Simulation summary

YAg<sub>5</sub>Cl<sub>8</sub> (#82)
functional: r2SCAN meta-GGA
electron band mass: 0.34 m_e

Y<sub>2</sub>Au<sub>5</sub>Ga<sub>3</sub> (#36)
functional: r2SCAN meta-GGA
average Y Bader charge: 1.79 e
average Au Bader charge: -0.91 e
average Ga Bader charge: 0.32 e

Ti8CoNi3 (P4/mmm)
functional: r2SCAN meta-GGA
normalized volume derivative of the magnetic moment, (V/M)(dM/dV): 2.43
bulk modulus of elasticity: 148 GPa

La2Mg3Zn3Ge3 (P-62m)
functional: r2SCAN meta-GGA
distance between the nearest zinc and germanium atoms: 2.59 angstrom
distance between the nearest magnesium and germanium atoms: 2.70 angstrom
distance between the nearest lanthanum and germanium atoms: 3.23 angstrom